MgPtO3 (space group R-3) was studied in DFT (r2SCAN), where its calculated bandgap equals 2.51 eV.
Within DFT (r2SCAN), Fe$_{3}$Nb$_{4}$ (space group P6/mmm, hexagonal) is found to have a compression modulus of 164 GPa.
Ga$_{2}$Si$_{2}$O$_{7}$ (space group P2$_{1}$/c, monoclinic) was studied in DD-r2SCANH with spin-orbit coupling, where its calculated bandgap equals 7.76 eV.
Within derived from r2SCAN and from diffusion Monte Carlo on cohesion (with LDA's fixed nodes), BeMgTe$_{2}$ (space group Pna2$_{1}$, orthorhombic) is found to have a cohesive energy density (CED) from diffusion quantum Monte Carlo of 0.115 eV/Å³.
Within DFT (r2SCAN), ThCo2Sn2 (space group P4/nmm) is found to have a ρ of 9.79 g cm⁻³, an energy above the lowest-energy combination of other phases of 89 meV atom⁻¹, a cohesive energy (E$_{coh}$) of 4.64 eV per atom and a D(E$_{F}$) of 0.57 per eV per atom.
Heusler Co2MnSb (space group Fm-3m) was studied in DFT (r2SCAN), where its shear modulus G equals 89 GPa and its Young modulus equals 230 GPa.
CuSr$_{2}$O$_{2}$Se (space group P4/mmm, tetragonal) was studied in DFT (r2SCAN), where its calculated minimum vertical gap between the valence and conduction bands equals 0.38 eV.
Within DFT (r2SCAN), ZnSrAsF (space group P4/nmm, tetragonal) is found to have a formation enthalpy of -2.12 eV per atom.
Within r2SCAN+D4, C$_{3}$H$_{9}$O$_{3}$NS (space group P2$_{1}$2$_{1}$2$_{1}$, orthorhombic) is found to have a net magnetic moment μ of 0.00 μB per atom.
Within spin-polarised G0W0 from r2SCAN (with r2SCAN+U's spin-orbit coupling added), V$_{2}$SrO$_{5}$ (space group Pmmn, orthorhombic) (start: r²SCAN) is found to have a spin–orbit-corrected G₀W₀(r²SCAN) bandgap of 2.54 eV, an exchange splitting of the conduction band edge from G0W0 on top of r2SCAN including spin-orbit coupling of 0.00 eV and an energy of the lowest unoccupied d level above the conduction band minimum (G0W0 on r2SCAN, with SOC) of 0.00 eV.
Within DFT (r2SCAN), VCu$_{3}$Te$_{3}$Se (space group R3m, rhombohedral) is found to have a net magnetic moment μ of 0.00 μB per atom.
Na$_{2}$S$_{4}$O$_{6}$·2H$_{2}$O (space group C2, monoclinic) was studied in DFT (r2SCAN), where its formation enthalpy equals -1.29 eV per atom. In experiments on Na2S4O6(H2O)2 (phase not stated), the formation enthalpy is -550 kcal/mol (298 K).
Within a fit to the RPA's screening (on r2SCAN's bands), TaLiO$_{2}$ (space group P6$_{3}$/mmc, hexagonal) is found to have an inverse screening length of 1.43 Å⁻¹.
Within DFT (r2SCAN), Ca$_{2}$LiSi$_{2}$ (space group C2/m, monoclinic) is found to have a shear modulus G of 32 GPa and a Young modulus of 78 GPa.
P$_{3}$N$_{3}$Br$_{3}$F$_{3}$ (space group Cmc2$_{1}$, orthorhombic) was studied in r2SCAN+rVV10, where its ρ equals 3.03 g cm⁻³, its energy above the lowest-energy combination of other phases equals 29 meV atom⁻¹ and its cohesive energy (E$_{coh}$) equals 3.83 eV per atom.
Within hybrid DFT (HSE06), InSe$_{3}$ (space group P1, triclinic) is found to have a calculated bandgap of 1.45 eV.
Within the RPA on the bulk modulus (on r2SCAN's orbitals), MAX-phase GaTi$_{2}$N is found to have a bulk modulus in the random-phase approximation of 171.3 GPa. Experimentally, it has a bulk modulus of 189 GPa (hexagonal, fit to compression data up to about 50 GPa).
Within DFT (r2SCAN), SnTiSb (space group Fddd, orthorhombic) is found to have a formation enthalpy of -0.33 eV per atom.
NaCl-type lanthanum antimonide was studied in rev-vdW-DF2, where its ρ equals 6.29 g cm⁻³, its energy above the lowest-energy combination of other phases equals -211 meV atom⁻¹ and its D(E$_{F}$) equals 0.12 per eV per atom.
Al$_{2}$K$_{2}$As$_{2}$O$_{7}$ (0001) (space group P$\bar{3}$m1, trigonal) was studied in DFT (r2SCAN), where its γ$_{surf}$ equals 0.24 J m-2.
InBaSb (space group Pnma, orthorhombic) was studied in r2SCAN+rVV10, where its ρ equals 5.73 g cm⁻³, its energy above the lowest-energy combination of other phases equals 0 meV atom⁻¹, its cohesive energy (E$_{coh}$) equals 3.47 eV per atom and its D(E$_{F}$) equals 0.08 per eV per atom.
Within DFT (r2SCAN), Mg2Si5N8 (space group Cc) is found to have an average volume per atom of 11.2 Å³ per atom.
Within DFT (r2SCAN), PbAl2Sb2O7 (space group R32) is found to have an average volume per atom of 16.3 Å³ per atom.
defect chalcopyrite zinc aluminum telluride was studied in G0W0 with spin-orbit coupling, where its calculated bandgap equals 2.68 eV.
Bi$_{2}$Mg$_{2}$Ca (space group P$\bar{3}$m1, trigonal) was studied in r2SCAN+rVV10, where its formation enthalpy equals -0.70 eV per atom.
Within DD-r2SCANH with spin-orbit coupling, OsPS (space group P2$_{1}$/c, monoclinic) is found to have a calculated bandgap of 1.32 eV.
inverse spinel Ga$_{2}$FeO$_{4}$ (space group Imma, orthorhombic) was studied in r2SCAN+U, where its net magnetic moment μ equals 0.00 μB per atom.
Within r2SCAN+rVV10, La$_{3}$SiSb (space group Pnma, orthorhombic) is found to have a calculated bandgap of 0.00 eV.
NiPbF$_{6}$ (space group R$\bar{3}$, rhombohedral) was studied in derived from the RPA on formation and cohesion (on r2SCAN's orbitals), where its RPA formation energy per F atom equals -2.65 eV.
Within r2SCAN+rVV10, spinel magnesium thiochromite is found to have an average volume per atom of 18.7 Å³ per atom.
inverse Heusler RuMn$_{2}$Si was studied in DFT (r2SCAN), where its largest local moment equals 3.28 μ_B, its magnetization equals 0.48 T and its magnitude of the spin polarisation of the Fermi-level density of states equals 100 %.
rhombohedral antimony selenide (0001) (space group R$\bar{3}$m, rhombohedral) was studied in r2SCAN+rVV10, where its γ$_{surf}$ equals 0.16 J m-2.